Simulation summary

| formula | space group | system | functional | remark | result |
|---|---|---|---|---|---|
| Sc5RhPd4 | P4/mmm | - | HSE | doubtful: the k-mesh, or the interpolation on it, may be too coarse | density of states within about 0.2 eV of the Fermi energy 0.451 states/eV per atom |
| Hf$_5$Co$_4$Pd | P4/mmm | - | GGA-PBEsol | - | lowest optical-branch frequency at the BZ center (negative for an imaginary mode) 35.93 cm-1 |
| K2NaSbCl6 | R3 | Ra substituting for K (site 2 of 2), 1 in 8 | GGA-PBEsol | - | net spin magnetic moment per cell 1 Bohr magnetons; largest atomic spin magnetic moment 0.122 Bohr magnetons |
| LiCdPSe$_4$ | I$\bar{4}$ | Pb dopant on a Li site, substituted fraction x = 1/5 | HSE | doubtful: it includes the strain energy of another functional's geometry | substitution energy E$_{sub}$ 3.5 eV |
| Mo$_2$STe$_3$ | Pmm2 | neutral antisite S on the Mo sublattice (site 1 of 4), 24-site supercell | rev-vdW-DF2 | doubtful | net spin magnetic moment per cell 0.234 Bohr magnetons; largest atomic spin magnetic moment 0.094 Bohr magnetons |
| CaScZn4 | F-43m | Al substituting for Zn, 1 in 16 | HSE | - | density of states within about 0.4 eV of the Fermi energy 0.413 states/eV per atom |
| VMoSe$_3$Te | Imm2 | - | rev-vdW-DF2 | - | heat of formation -0.6 eV/atom |
| Ca2VMnO7 | Cm | neutral O vacancy (site 3 of 5), 33-atom cell, from the pure elements | r²SCAN | - | ΔE$_f$ 2.3 eV |
| Hf3Zr5N8 | P-1 | neutral N vacancy (site 2 of 4), 32-atom cell | r²SCAN | - | average outward breathing displacement of the defect's nearest neighbours 0.035 angstrom; maximum host-atom displacement Δr$_{max}$ 0.039 angstrom |
| B2 NiMn | - | Au dopant on a Ni site, substituted fraction x = 1/16 | r²SCAN | - | substitution energy E$_{sub}$ 0.7 eV |
| CaAg$_8$Zn$_4$ | C2/m | neutral Zn vacancy, pure-element reservoirs, 26-atom supercell | PET-OMAD-S (machine-learned potential) | - | ΔE$_f$ 1.1 eV |
| Sc$_5$As$_3$ | P6$_3$/mcm | - | HISS | - | density of states within about 0.4 eV of the Fermi energy 0.537 states/eV per atom |
| Li$_2$O | Pnma | P dopant on an O site, 25% P-doped | v2-sregTM | doubtful | net spin magnetic moment per cell 0.250 Bohr magnetons; largest atomic spin magnetic moment 0.109 Bohr magnetons |
| Hf$_7$ZrN$_8$ | P$\bar{1}$ | C dopant on a N site (site 3 of 4), substituted fraction x = 1/16 | HSE | doubtful: it includes the strain energy of another functional's geometry | substitution energy E$_{sub}$ 0.9 eV |
| Ta$_2$CrS$_5$Se | Cm | nanosheet, 2-layer | HSE06+D3(BJ) | - | computed band gap 0.0 eV |
| RbBr$_4$ | P1 | I dopant on a Br site (site 1 of 8), substituted fraction x = 1/24 | B1WC | - | computed widest gap in the density of states around E$_F$ 2.952 eV; computed HOMO-LUMO gap 2.952 eV |